Simulation summary

r2SCAN run on BeRu₂Ta [No. 225] finished: intraband plasma frequency = 5.19 eV, rms band velocity at the Fermi level = 4.19 ×10⁵ m/s, ρ0λ product = 8.16 ×10⁻¹⁶ Ω m²
r2SCAN run on Ni₂Y₅Zn [No. 140] finished: intraband plasma frequency = 2.00 eV, rms band velocity at the Fermi level = 1.96 ×10⁵ m/s, ρ0λ product = 27.1 ×10⁻¹⁶ Ω m², lowest Drude plasma frequency = 1.89 eV, maximum plasma frequency = 2.05 eV, resistivity × MFP along the best axis = 26.7 ×10⁻¹⁶ Ω m²
r2SCAN run on Ga₃Ge₂IrMg₃ [No. 189] finished: intraband plasma frequency = 5.42 eV, rms band velocity at the Fermi level = 7.16 ×10⁵ m/s, ρ0λ product = 12.9 ×10⁻¹⁶ Ω m², lowest Drude plasma frequency = 5.10 eV, maximum plasma frequency = 6.02 eV, resistivity × MFP along the best axis = 11.0 ×10⁻¹⁶ Ω m²
r2SCAN run on BaCaMg₂Pd [No. 123] finished: intraband plasma frequency = 3.45 eV, rms band velocity at the Fermi level = 4.91 ×10⁵ m/s, ρ0λ product = 21.9 ×10⁻¹⁶ Ω m², lowest Drude plasma frequency = 3.38 eV, maximum plasma frequency = 3.57 eV, resistivity × MFP along the best axis = 19.6 ×10⁻¹⁶ Ω m²
r2SCAN run on La₂N₃V [No. 15] finished: intraband plasma frequency = 1.55 eV, rms band velocity at the Fermi level = 2.24 ×10⁵ m/s, ρ0λ product = 49.3 ×10⁻¹⁶ Ω m², lowest Drude plasma frequency = 0.96 eV, maximum plasma frequency = 1.80 eV, resistivity × MFP along the best axis = 37.2 ×10⁻¹⁶ Ω m²
r2SCAN run on PaRh3H [Pm-3m] finished: intraband plasma frequency = 4.63 eV, rms band velocity at the Fermi level = 3.92 ×10⁵ m/s, ρ0λ product = 11.0 ×10⁻¹⁶ Ω m²
r2SCAN run on Fe₂MnSe₄ [No. 12] finished: intraband plasma frequency = 0.48 eV, rms band velocity at the Fermi level = 1.60 ×10⁵ m/s, ρ0λ product = 390 ×10⁻¹⁶ Ω m², lowest Drude plasma frequency = 0.09 eV, maximum plasma frequency = 0.71 eV, resistivity × MFP along the best axis = 202 ×10⁻¹⁶ Ω m²
r2SCAN run on BaCu₂Sb₂ [No. 139] finished: intraband plasma frequency = 3.70 eV, rms band velocity at the Fermi level = 7.34 ×10⁵ m/s, ρ0λ product = 29.4 ×10⁻¹⁶ Ω m², lowest Drude plasma frequency = 1.61 eV, maximum plasma frequency = 4.39 eV, resistivity × MFP along the best axis = 21.6 ×10⁻¹⁶ Ω m²